With PBEsol, we obtain for a sheet of ReMoS4 a work function of 4.50 eV. Calculations on a 2D sheet of carbon (C) with HSE06 (remark: doubtful) yield a work function of 4.28 eV.